DFT results

According to PET-MAD-S 1.6 (machine-learned potential), Al2PBi (space group I-42d) has a volume of 26 Å³/atom. According to optB86b-vdW, Zr2ZnC (space group P63/mmc) has a volume of 17 Å³/atom. At the DFT (PBEsol) level, BSbO4 (space group F-43m) shows a mean electron mass of 0.50 m_e. At the DFT (PBEsol) level, CuLa2O2 (space group I4/mmm) shows an energy of formation of -2.2 eV/atom. At the DFT (r2SCAN) level, Mg3Sr2O5 (space group Immm) shows an energy of formation of -2.8 eV/atom. At the AM05 level, In2GaAs2Sb (space group Cm) (remark: doubtful: it includes the strain energy of another functional's geometry) shows an energy of formation of -0.2 eV/atom. At the SCAN+rVV10 level, PbLi4Sb2 (space group R-3m) (remark: doubtful: the cell isn't fully relaxed) shows a hole mass (harmonic mean over directions) of 0.343 m_e. At the BEEF-vdW level, Al6MoZr (space group P4/mmm) shows a density of states within about 0.2 eV of the Fermi level of 0.409 states/eV per atom. At the DFT (r2SCAN) level, YLuMg (space group I4mm) (in the unit cell of MgLaY) shows a calculated band gap of 0.0 eV. At the DFT (PBEsol) level, ordered In0.2Ga0.6Al0.2N (space group R3m) (under biaxial strain of -0.8% in the (0001) plane) shows an energy relative to the unstrained cell of 1.875 meV/atom and a mean in-plane stress, positive in tension of -3.173 GPa. At the hybrid DFT (HSE06) level, In2Rh (space group Cmc2_1) (uniaxial strain ∥ [001]: +3%, transverse dimensions constant) shows a density of states within about 0.2 eV of the Fermi level of 0.273 states/eV per atom, an energy relative to the unstrained cell of 8.214 meV/atom and a uniaxial stress, positive in tension of 3.880 GPa. According to DFT (r2SCAN), InNbTaC (space group P-3m1) has a phonon-limited resistivity at 300 K of 25 μΩ cm. At the r2SCAN+rVV10 level, SiH3Cl (space group Cmc21) (at 4 GPa) shows a calculated smallest direct gap of 5.616 eV. According to DFT (PBEsol), SnPb3MgS5 (space group R3m) (remark: without LO-TO splitting) has a top optical phonon of 275 cm-1. According to SOGGA, ordered K0.5Na0.5ZnSb (space group P-3m1) (remark: without LO-TO splitting) has a top optical phonon of 214 cm-1. At the hybrid DFT (HSE06) level, Nb4Mo3Pt (space group Pmmm) (+1.5% biaxial strain in the (001) plane) shows a density of states within about 0.2 eV of the Fermi level of 0.471 states/eV per atom, an energy relative to the unstrained cell of 8.010 meV/atom and a mean in-plane stress, positive in tension of 5.178 GPa. According to hybrid DFT (HSE06), Ba4Ge3O10 (space group I4/mmm) (uniaxially strained by +0.75% along [110]) has a mean transverse strain of -0.147 %. According to DFT (PBEsol), ordered HgS0.2Te0.8 (space group R3m) has a volume of 33 Å³/atom. At the DFT (PBEsol) level, LaZnSi (space group P-6m2) (+2% biaxial strain in the (0001) plane) shows a lowest optical phonon at the zone centre (negative if imaginary) of 110.8 cm⁻¹. According to mBEEF, NbTaSi3C5 (space group P3m1) has a volume of 12 Å³/atom. At the DFT (PBEsol) level, InGaSrS4 (space group P4/nbm) shows a bulk modulus of 36 GPa. At the HSE06+D3(BJ) level, ordered CuSn0.5Si0.5O3 (space group Pmm2) (in the unit cell of Cu2SnGeO6) shows a lowest optical phonon at the zone centre (negative if imaginary) of 23.85 cm⁻¹. At the DFT (PBEsol) level, stannite-type HgCu2GeTe4 shows an energy of formation of -0.1 eV/atom. At the HSE06+D3 level, ZrS2Br2 (space group C2/m) (under biaxial strain of +1% in the (001) plane) shows a lattice constant a of 6.820 Å, a lattice constant b of 12.17 Å, a lattice constant c of 7.114 Å, a density of 3.792 g/cm³, a mean distance to the nearest neighbour of 2.421 Å and a shortest distance from S to its first shell of neighbours of 2.038 Å.